Computed values

According to DFT (PBEsol), rhombohedral La2PtAl (space group R3m) has a K0 of 49 GPa.

According to DFT-LDA, a 2D form of monoclinic Hf2S3Se (space group P2_1/m) (1-layer) (remark: doubtful: it includes the strain energy of another functional's geometry) has an enthalpy of formation of -1.56 eV/atom.

At the DFT-LDA level, a 2D form of monoclinic Sb4S3Te3 (space group P2/m) (N = 3 layers) (remark: doubtful: the gap is so narrow that the bands may be crossed or inverted) shows a computed smallest direct gap of 0.207 eV.

At the DFT (PBEsol) level, trigonal CsK2At3 (space group P-3m1) shows a θD from the mean sound velocity of 91.32 K.

At the optB88-vdW level, orthorhombic Y2Al(001) surface (space group Pnma) (film thickness 18.7 Å) shows a D(E) averaged from about 0.2 eV below to about 0.2 eV above EF of 1.028 states/eV per atom.

At the r2SCAN+D3(BJ) level, a neutral Mg-on-Sn antisite (site 1 of 2) in monoclinic MgSn2ZnO4 (space group Pm) (32-atom host supercell) shows an average nearest-neighbor outward relaxation at the defect site of -0.002 angstrom and a maximum atomic displacement in the host lattice of 0.176 angstrom.

At the BEEF-vdW level, a 2D form of monoclinic Hf3SnSe6Te2 (space group Cm) (N = 2 layers) (remark: doubtful) shows a work function of 5.63 eV.

At the HSE06 hybrid DFT level, the (110) surface of Nb2MoCo (space group Fm-3m) (6.6 Å film) (remark: doubtful: it includes the strain energy of another functional's geometry) shows a γ_surf of 2.65 J/m2.